r²SCAN+rVV10 on rev-vdW-DF2 geometries predicts that an ordered monolayer of the amine C4H11N (R-NH2 → RNH2*, R = butyl) on bare (-111)-oriented monoclinic ZrO2 surface (4.51 molecules per nm², 2 per cell) (remark: not checked against measurements) has an energy of reaction per attached molecule starting from the unfunctionalised substrate and the gas (negative if downhill) of -1.40 eV. optB86b-vdW on r²SCAN geometries predicts that aluminum at an interstitial site (Al_i) in Mo2N (space group I4_1/amd) (remark: not checked against measurements; the host's order may not be its lowest; the perfect host can distort, which makes this less sure; a lower, rearranged form of the interstitial may be missing; a lower, disordered structure isn't counted; it pushes an atom of N off its site) has a heat of solution of Al from bulk aluminum of 4.79 eV. rev-vdW-DF2//r²SCAN+rVV10 gives the reaction BH3(g) → BH2* + H* (dissociative adsorption) at the two atoms of one dimer (bare Ge and bare Ge) on clean Ge(001)-2×1, strained by −3.0% in its plane (2.41 nm² cell) (remark: not checked against measurements) a precursor-state adsorption energy before reaction (negative = bound) of -1.16 eV. RPBE//rev-vdW-DF2 predicts that Al(CH3CH(CH2)CH3)3 adsorbed on Al-terminated θ-CuAl2(001) precovered with 2.7 CH3CH(CH2)CH3 per nm² (1.83 nm² cell) (remark: the same calculation in rev-vdW-DF2 missed its lab check on clean surfaces; the layer rearranges into a higher form than its reference, and a lower one may exist; it may split as it lands; an adsorbed state may be short-lived; the search may have missed a lower arrangement of the layer) has a change in adsorbate binding energy from the clean surface (positive = weakened, negative = strengthened) of 1.80 eV. r²SCAN+rVV10 gives the reaction [C5H9O2]* + Hf(NMe2)4 → NMe2* + [C5H9O2]Hf(NMe2)3* (Hf(NMe2)4 = tetrakis(dimethylamido)hafnium) at a full inhibitor layer of pivalic acid (bound by tBuCOOH + OH* → C5H9O2* + H2O; 3.3 per nm²), less one molecule per cell, on amorphous HfO2 surface with an OH density of 6.7 nm⁻² (1.19 nm² cell) (remark: not checked against measurements; from a constrained structure, not a true saddle; one patch of a glass that a learned potential made) an ETS relative to the separated reactants of -0.30 eV and an ETS − EIS, with the adsorbed state as initial state (IS) of 0.75 eV. ωB97M-V//ωB97X-D3(BJ) gives gas-phase negative ion formation via e⁻ + PdF2 → PdF + F⁻ (remark: not checked against measurements; a ground state's spin is unsure) an Eth (thermochemical, 0 K) of -0.40 eV. HSE06 on r²SCAN geometries gives an O atom (bonded to 2 In and 2 Zn; 2.70 Å from the defect) at an O vacancy holding one H (charge -1; as H on metal; the missing O was bonded to 2 In, 1 Ga and 1 Zn; nearest metals Zn at 1.9 Å, Ga at 2.0 Å, In at 2.6 Å, In at 2.8 Å and Ga at 3.2 Å) in InGaZnO4 in a low-density amorphous state at 5.53 g/cm³ (remark: such values missed their lab check; a learned potential made the glass; metals trap two of the electrons, and in HSE06 such forms are almost never as stable as charge +1) a C_Q(¹⁷O) of -2.61 MHz. DFT-r2SCAN predicts that Ca/Sn co-substituted wurtzite GaN with cation-site fractions of 12.5% Ca and 12.5% Sn (stress-free, one quasi-random Ga36Ca6Sn6N48 cell) (remark: not checked against measurements) has an open-circuit LA velocity along c, vL^D of 7.11 km s⁻¹. r²SCAN with spin–orbit coupling predicts that Cs4Au7Sn2 (space group R-3m) (r2SCAN structure) has an average carrier speed at the Fermi level of 5.40 ×10⁵ m/s. RPBE on rescaled r²SCAN geometries predicts that a freestanding 1.07 nm (111) film of NiAl (space group Pm-3m) (13 atomic layers, both faces Al-terminated, with 7.1 H atoms/nm² adsorbed in an ordered layer on the top face, 300 K, current along [10-1]) (remark: not checked against measurements) has a ballistic electrical conductance per unit width with a rigid -0.2 eV shift of the Fermi level of 8.70 G₀/nm, a ballistic electrical conductance per unit width with a rigid -0.1 eV shift of the Fermi level of 9.52 G₀/nm, a ballistic electrical conductance per unit width with a rigid +0.1 eV shift of the Fermi level of 9.75 G₀/nm and a ballistic electrical conductance per unit width with a rigid +0.2 eV shift of the Fermi level of 10.4 G₀/nm. PBE0-D3(BJ)//ωB97X-D3(BJ) predicts that the gas-phase dissociative ionization e⁻ + InH2(NEt2) → InH2⁺ + NEt2 + 2 e⁻ (remark: not checked against measurements) has an Eth (thermochemical, 0 K) of 9.22 eV. r²SCAN with HSE06 band edges gives Ga on Mg's site in rutile MgF2 (space group P42/mnm) (remark: the host's gap may be too narrow; this method missed its lab check) a trap level Et − Ev (+1/−1) of 6.99 eV and a trap depth Ec − Et (+1/−1) of 2.48 eV. HSE06 on r²SCAN+rVV10 geometries predicts that polar orthorhombic (Pca21) ZrO2 with Sr on 3.12% of the cation sites and compensating vacancies on 1.56% of the O sites ((111) film at -1% biaxial strain, one quasi-random Zr31SrO63 cell, uniform polarization reversal with oxygen crossing the cation planes, through Pbcm) has a computed E_gap (at the transition state) of 4.88 eV. ωB97M-V//ωB97X-D3(BJ) predicts that gaseous FeCl2(CO)2 (name: dicarbonyldichloroiron) has an energy change of the anion on relaxation from the neutral geometry of -0.66 eV. transition-state theory on optB88-vdW//r²SCAN+rVV10 predicts that the reaction HfCp(OMe)3 → Hf(C5H5)(OMe)2* + OMe* (HfCp(OMe)3 = (cyclopentadienyl)trimethoxohafnium) at a full inhibitor layer of (dimethylamino)trimethylsilane (bound by SiMe3(NMe2) → SiC5H14N* + ½ H2; 1.9 per nm²) on clean Ru(0001) (1.57 nm² cell, gas at 10 Pa) (remark: not checked against measurements; from a constrained structure, not a true saddle; the inhibitors move aside, over an unknown barrier; with estimated vibrations) has a common logarithm of the forward reaction rate coefficient (per second, from the adsorbed state) at 250 °C of 4.6. ωB97M-V/C-PCM//B3LYP-D4 predicts that aqueous-phase acidic hydrolysis of the silicon–nitrogen bond by H3O⁺ in silicon nitride modeled as the Si(NH2)3-NHSiH3 cluster (3 further explicit waters, etchant at 1 mol/L, associative path) (remark: this method missed its lab check; in ωB97M-V/SMD it lies below a neighboring minimum, so is no barrier from that side) has a relative Gibbs energy of TS5 (H transfer, 25 °C, separated reactants = 0) of -54.6 kJ/mol. r²SCAN on HSE06 geometries predicts that Sn on Zn's site in wurtzite ZnO (space group P63mc) (charge +1, spin 1/2, about C3v symmetry) (remark: probably depends on the cell's size) has a total spin population on the O atoms of 0.60 electrons, a total spin population on the Sn atoms of 0.13 electrons and a total spin population on the Zn atoms of 0.27 electrons. rev-vdW-DF2 gives a single Rh adatom on uncoated GaN(10-10) (remark: the same calculation in r2SCAN+rVV10 missed its lab check on metal adatoms) an adsorption energy relative to the free atom (negative = bound) of -3.424 eV. ωB97X-D3(BJ) gives gaseous Si(nBu)F2⁺ (singlet, cation of: butyldifluorosilicon) an E_ZPE of 3.530 eV. harmonic transition-state theory on rev-vdW-DF2 predicts that *SiCl3F → *SiCl2F + *Cl on NiSi2(111) (Si-terminated) (remark: this method missed its lab check on barriers) has a log10(k1/s⁻¹), forward step, T = 200 °C of 4.4, a log10(k1/s⁻¹), forward step, T = 300 °C of 5.8, a log10(k1/s⁻¹), forward step, T = 400 °C of 6.7, a log10 kb (s⁻¹ per site, unit coverages) at 300 °C of -2.3 and a log10 of the reaction probability per incident gas molecule at 300 °C of -7.3. PBEsol on r²SCAN+rVV10 geometries gives anatase-phase TiO2 with 1 Ti replaced by Bi and 1 O replaced by F in a cell of 8 formula units (lowest arrangement found, stress-free, space group Cm, the ideal anatase cell's axes a ≤ b) (remark: not checked against measurements; functionals give different space groups) an average a-axis dynamical effective charge of oxygen of -2.84 e, an average O Born charge Z* parallel to b of -3.30 e, a mean O Born charge Z* parallel to the c axis of -2.92 e, an average a-axis dynamical effective charge of fluorine of -3.74 e, an average F Born charge Z* parallel to b of -0.89 e and a mean F Born charge Z* parallel to the c axis of -0.93 e. DFT-HSE06 gives the polar Pca2₁ phase of ZrO2 with 6.25 cat.% Ti (stress-free, one quasi-random Zr30Ti2O64 cell) (remark: not checked against measurements) a lattice parameter a of 5.276 angstrom, a lattice constant b of 5.038 angstrom and a c-axis lattice constant of 5.071 angstrom. HSE06-D3//r²SCAN+rVV10 gives HCOOH adsorbed on Si(100)-(2×1), with one H on each dimer atom (coverage 0.85 per nm², reacted: CH3O2 (with H from the surface, on Si)) (remark: not checked against measurements; other products may be lower) an energy change on reactive adsorption of the gas-phase molecule (negative if exothermic) of -1.15 eV. LAK on r²SCAN geometries predicts that a Zn atom (bonded to 4 O; 3.01 Å from the defect) at interstitial H (charge +1; as a hydroxyl; nearest metals Zn at 2.5 Å, Zn at 2.6 Å, Zn at 2.6 Å, Zn at 2.7 Å and Zn at 2.7 Å) in amorphous In-Zn oxide (In:Zn = 1:1) (remark: such values missed their lab check; a learned potential made the glass; the structure isn't a minimum in HSE06; includes a lasting rearrangement of the glass) has a zinc-67 quadrupolar coupling C_Q of 11.1 MHz.